First-principles data

## MgAg2ZrSe4 in I-4, +1.2% biaxial strain in the (001) plane
r2SCAN results
orientationally averaged effective hole mass (harmonic average): 1.113 m_e
E(ε) − E(0): 0.771 meV/atom
mean biaxial stress (tension positive): 0.372 GPa

## rhombohedral Ru₃Rh₂Co₂ in R-3m
r2SCAN results
density of states within about 0.2 eV of the Fermi energy: 1.145 states/eV per atom
spin polarisation near the Fermi level: -14.51 %
maximum local spin moment: 1.983 μ_B

## Zr6NO in R-3
vdW-DF-cx results
density of states within about 0.2 eV of the Fermi energy: 0.655 states/eV per atom

## Rh2CuNiAl2 in Cmmm
LDA results
remark: doubtful: it includes the strain energy of another functional's geometry
energy relative to the ordered Fmm2 structure: -8.601 meV/atom

## CrB2 in Cmmm, spins up-up-down-down
PBEsol+SOC results
magnetic moment: 0.00 μB/atom

## tetragonal Li₂TeS₄ in I-42m
r2SCAN+rVV10 results
formation enthalpy: -0.54 eV per atom

## rhombohedral KFeO₃ in R-3
MACE-MPA-0+D3(BJ) (machine-learned potential) results
atomic volume: 14.3 Å³ per atom

## hexagonal Nb₄GaC₃ in P6₃/mmc, -1.6% isotropic strain within the (0001) plane
PET-MAD-S 1.6 (machine-learned potential) results
atomic volume: 12.7 Å³ per atom

## Ni2SiO4 in Fd-3m, at 5 GPa
PBEsol+DMFT results
largest long-lived d-shell local moment in the paramagnetic state: 1.872 μ_B
maximum instantaneous local moment of a d shell: 1.905 μ_B

## La6Al2O in Fm-3m
MACE-MPA-0 (machine-learned potential) results
remark: without LO-TO splitting
highest optical phonon frequency at Γ: 241 cm-1

## orthorhombic Ba₂ScBiSn₂O₉ in Cmmm
revTPSS results
remark: doubtful: it includes the strain energy of another functional's geometry
formation enthalpy: -2.31 eV per atom

## tetragonal SnZnSe₂ in I-42d
WC results
calculated lowest direct band-gap energy E_dir: 0.937 eV

## tetragonal Sr₂FeIr₄Ge₃ in P-4m2, same cell size and shape as Ca₂FeIr₄Ge₃
r2SCAN results
calculated Eg: 0.00 eV

## TaRhCoZn in I-4m2
rSCAN results
density of states within about 0.2 eV of the Fermi energy: 0.343 states/eV per atom
average band velocity magnitude at EF: 5.448 10⁵ m/s

## MgSnF6 in P312
r2SCAN+D3(BJ) results
calculated lowest direct band-gap energy E_dir: 6.352 eV

## orthorhombic Hf₂ZnAl in Pmmm
MACE-MPA-0 (machine-learned potential) results
atomic volume: 18.3 Å³ per atom

## Zn2SnGeN4 in Pmn21, +2.25% biaxial strain in the (010) plane
HSE06 results
longest Zn–neighbour distance in the first coordination sphere: 2.102 Å
strain component in the direction normal to (010): -1.526 %

## Cr2Ru in Fd-3m
r2SCAN results
a-axis length: 6.607 Å
ρ_calc: 9.447 g/cm^3
mean nearest-neighbor separation: 2.470 Å
shortest center-to-vertex distance in the Ru coordination polyhedron: 2.739 Å
longest Ru–neighbour distance in the first coordination sphere: 2.861 Å

## monoclinic Cd₆S₂SeTe₃ in Cm, -1% isotropic strain within the (001) plane
AM05 results
electron band mass: 0.07 m_e

## tetragonal MnCo₃Al₂Ga₂ in P4/mmm, P4/mmm chemical order, 17% hetero-pairs
TM results
magnetic moment: 0.29 μB/atom

## monoclinic Pt₂AgAuGa₄ in Pm
r2SCAN results
atomic volume: 16.7 Å³ per atom

## NbPt in P2/m, on the lattice of NbRh
PBEsol results
density of states within about 0.2 eV of the Fermi energy: 0.605 states/eV per atom

## orthorhombic Ba₃SrNi₄O₈ in Imm2, +0.5% strain applied along the [001] axis
r2SCAN results
a-axis length: 5.661 Å
b-axis length: 9.465 Å
cell length c: 9.138 Å
ρ_calc: 5.850 g/cm^3
mean nearest-neighbor separation: 2.076 Å
shortest center-to-vertex distance in the O coordination polyhedron: 1.875 Å

## monoclinic ZrTi₃O₈ in Pm, +1.2% strain applied along the [010] axis
rigid-ion Morse (force field) results
atomic volume: 12.0 Å³ per atom

## tetragonal Sr₂NiO₃F in P4/nmm
r2SCAN results
elastic stiffness constant C13: 73.33 GPa
elastic stiffness constant C33: 178.5 GPa
elastic stiffness constant C44: 46.95 GPa
maximum local spin moment: 0.880 μ_B
Poisson's ratio (Hill): 0.285
polycrystalline P-wave velocity: 5.933 km/s

## PtNb2Se6 in C2/m, +1.6% biaxial strain in the (010) plane
GFN1-xTB (tight binding) results
density of states within about 0.2 eV of the Fermi energy: 0.411 states/eV per atom

## rhombohedral Hf₃Co₈Au in R3m
MACE-MPA-0 (machine-learned potential) results
frequency of the lowest Γ-point optical mode (negative values denote imaginary frequencies): 63.20 cm-1

## tetragonal triuranium silicide in I4/mmm
r2SCAN-L results
density of states within about 0.2 eV of the Fermi energy: 2.159 states/eV per atom
energy difference ΔE with respect to the Pm-3m phase: -24.13 meV/atom

## hexagonal Ca₃PdGa₃Ge₂ in P-62m, +1% isotropic strain within the (0001) plane
r2SCAN results
a-axis length: 7.035 Å
cell length c: 4.328 Å
ρ_calc: 5.201 g/cm^3
mean nearest-neighbor separation: 2.810 Å
shortest center-to-vertex distance in the Ca coordination polyhedron: 2.964 Å
longest Ca–neighbour distance in the first coordination sphere: 3.646 Å

## CaFe2B2 in I4/mmm
r2SCAN results
magnetic moment: 0.00 μB/atom

## C2N2O in Cmce
PBEsol results
electron band mass: 1.06 m_e

## tetragonal Zn₂InPN₄ in I-4
r2SCAN results
atomic volume: 11.6 Å³ per atom